Crystal; System; Theory; Remark; Result
polar Pca2₁ phase of ZrO2 with 12.5 cat.% Ce; (001) thin film, in-plane biaxial strain 0%, one Zr28Ce4O64 quasirandom supercell, homogeneous ferroelectric switching along the Pbcm path in which O²⁻ penetrates the cation planes; r2SCAN meta-GGA; not checked against measurements; "energy barrier for polarization reversal 145.2 meV per formula unit; energy offset of the reversed-polarization state from the starting state, without dopant migration -0.2 meV per formula unit; spontaneous polarisation along c, taken as half the switched charge 72.2 μC/cm2"
ZrO2 (polar orthorhombic Pca2₁) doped with Ga on 6.25% of the cation sublattice and charge-balanced by vacancies on 1.56% of O sites; (001) thin film, -2% epitaxial strain, one Zr30Ga2O63 SQS supercell, lowest unconstrained path found for ferroelectric switching of 32 f.u.; r2SCAN+rVV10; "not checked against measurements; its saddle is one of uniform reversal"; energy barrier for polarization reversal 30.4 meV per formula unit
Hf0.5Zr0.5O2 (polar orthorhombic Pca2₁) doped with Sr on 3.12% of the cation sublattice and charge-balanced by vacancies on 1.56% of O sites; (001) thin film, +2% epitaxial strain, one Zr16Hf15SrO63 SQS supercell, lowest unconstrained path found for ferroelectric switching of 32 f.u.; DFT-LDA; "not checked against measurements; the path passes a structure below both polar states; its saddle is one of uniform reversal"; energy barrier for polarization reversal 23.8 meV per formula unit
polar Pca2₁ phase of ZrO2 with 12.5 cat.% Ti; (111) thin film, 0% epitaxial strain, one Zr28Ti4O64 SQS supercell, lowest unconstrained path found for ferroelectric switching of 32 f.u.; DFT (PBEsol); not checked against measurements; energy barrier for polarization reversal 20.4 meV per formula unit
wurtzite GaN with Li on 4.17% of the cation sites and Ti on 8.33% of the cation sites; stress-free, one quasi-random Ga42Ti4Li2N48 cell, lowest unconstrained path found for polarization reversal in 48 formula units; r2SCAN+rVV10; not checked against measurements; energy barrier for polarization reversal 93.2 meV per formula unit
HfO2 (polar orthorhombic Pca2₁) doped with Y on 6.25% of the cation sublattice and charge-balanced by vacancies on 1.56% of O sites; (001) thin film, in-plane biaxial strain -1%, one Hf30Y2O63 quasirandom supercell, homogeneous ferroelectric switching along the Pbcm path in which O²⁻ penetrates the cation planes; DFT-LDA; not checked against measurements; "energy barrier for polarization reversal 156.4 meV per formula unit; energy offset of the reversed-polarization state from the starting state, without dopant migration 2.5 meV per formula unit; spontaneous polarisation along c, taken as half the switched charge 67.1 μC/cm2"
HfO2 (polar orthorhombic Pca2₁) doped with Gd on 6.25% of the cation sublattice and charge-balanced by vacancies on 1.56% of O sites; (111) thin film, -2% epitaxial strain, one Hf30Gd2O63 SQS supercell, lowest unconstrained path found for ferroelectric switching of 32 f.u.; r2SCAN meta-GGA; not checked against measurements; energy barrier for polarization reversal 39.4 meV per formula unit
polar orthorhombic (Pca21) ZrO2 with V on 3.12% of the cation sites and N on 1.56% of the anion sites; stress-free, one quasi-random Zr31VO63N cell, lowest unconstrained path found for polarization reversal in 32 formula units; HSE06 on r2SCAN+rVV10 geometries; not checked against measurements; energy barrier for polarization reversal 29.4 meV per formula unit
polar orthorhombic (Pca21) HfO2 with Ti on 12.5% of the cation sites; (111) film at +2% biaxial strain, one quasi-random Hf28Ti4O64 cell, uniform polarization reversal with oxygen crossing the cation planes, through Pbcm; DFT (PBEsol); not checked against measurements; "energy barrier for polarization reversal 157.4 meV per formula unit; energy offset of the reversed-polarization state from the starting state, without dopant migration 5.6 meV per formula unit; spontaneous polarisation along c, taken as half the switched charge 78.3 μC/cm2"
polar Pca2₁ phase of HfO2 with 12.5 cat.% Ce; Hf28Ce4O64 SQS (one configuration), (111) film strained biaxially by 0%, collective polarization reversal with role reversal of polar and spacer layers; r2SCAN meta-GGA; "not checked against measurements; another path to the same state is lower"; energy barrier for polarization reversal 55.1 meV per formula unit
polar orthorhombic (Pca21) Hf0.25Zr0.75O2 with La on 6.25% of the cation sites and compensating vacancies on 1.56% of the O sites; stress-free, one quasi-random Zr23Hf7La2O63 cell, uniform polarization reversal through the tetragonal structure; DFT (PBEsol); not checked against measurements; "energy barrier for polarization reversal 48.6 meV per formula unit; energy offset of the reversed-polarization state from the starting state, without dopant migration 36.9 meV per formula unit; spontaneous polarisation along c, taken as half the switched charge 47.3 μC/cm2"
polar orthorhombic (Pca21) HfO2 with Mg on 3.12% of the cation sites and Ta on 6.25% of the cation sites; zero stress, single Hf29Ta2MgO64 SQS, lowest-energy unconstrained switching path found, 32 f.u. reversed; DFT-LDA; not checked against measurements; energy barrier for polarization reversal 54.5 meV per formula unit
ZnS (wurtzite), Mg content 25% of cation sites; zero stress, single Zn36Mg12S48 SQS, lowest-energy unconstrained switching path found, 48 f.u. reversed; DFT-LDA; not checked against measurements; energy barrier for polarization reversal 76.9 meV per formula unit
Mg and W co-doped wurtzite AlN (6.25% and 2.08% of cation sites, respectively); zero stress, single Al44Mg3WN48 SQS, lowest-energy unconstrained switching path found, 48 f.u. reversed; HSE06 on r2SCAN+rVV10 geometries; not checked against measurements; energy barrier for polarization reversal 73.4 meV per formula unit
Pca21-phase HfO2 doped with 6.25% Al and 6.25% Gd (cation-site basis) and containing 3.12% compensating O vacancies (O-site basis); zero stress, single Hf28Al2Gd2O62 SQS, homogeneous polarization switching via Pbcm, O ions crossing the cation planes; r2SCAN+rVV10; "not checked against measurements; the polar phase is strongly distorted"; "energy barrier for polarization reversal 165.8 meV per formula unit; energy offset of the reversed-polarization state from the starting state, without dopant migration 25.3 meV per formula unit; spontaneous polarisation along c, taken as half the switched charge 85.2 μC/cm2"
Sr and Ge co-doped wurtzite AlN (12.5% and 12.5% of cation sites, respectively); stress-free, single Al36Sr6Ge6N48 special quasirandom structure, collective polarization reversal through the hexagonal-BN-like intermediate; DFT (PBEsol); not checked against measurements; "energy barrier for polarization reversal 291.5 meV per formula unit; energy offset of the reversed-polarization state from the starting state, without dopant migration -11.0 meV per formula unit; spontaneous polarisation along c, taken as half the switched charge 126.2 μC/cm2"